## α-La2W2O9
DFT-r2SCAN results
single-crystal elastic constant C44: 30.8 GPa
single-crystal elastic constant C55: 44.1 GPa
single-crystal elastic constant C66: 47.0 GPa
single-crystal elastic constant C14: 4.1 GPa
single-crystal elastic constant C15: -0.4 GPa
single-crystal elastic constant C16: -11.5 GPa

## FeGa2(PO4)3 (space group No. 5)
r2SCAN+U results
single-crystal elastic constant C44: 29.7 GPa
single-crystal elastic constant C55: 31.5 GPa
single-crystal elastic constant C66: 18.8 GPa
single-crystal elastic constant C15: 4.3 GPa
single-crystal elastic constant C25: -3.1 GPa
single-crystal elastic constant C35: -1.6 GPa

## Cs6OCl4 (space group R-3c)
r2SCAN+rVV10 results
single-crystal elastic constant C11: 25.0 GPa
single-crystal elastic constant C12: 10.3 GPa
single-crystal elastic constant C13: 9.9 GPa
single-crystal elastic constant C33: 31.0 GPa
single-crystal elastic constant C44: 9.7 GPa
single-crystal elastic constant C14: -0.7 GPa

## CoPd2 (space group No. 12)
DFT-r2SCAN results
single-crystal elastic constant C11: 243 GPa
single-crystal elastic constant C12: 130 GPa
single-crystal elastic constant C13: 146 GPa
single-crystal elastic constant C22: 269 GPa
single-crystal elastic constant C23: 145 GPa
single-crystal elastic constant C33: 235 GPa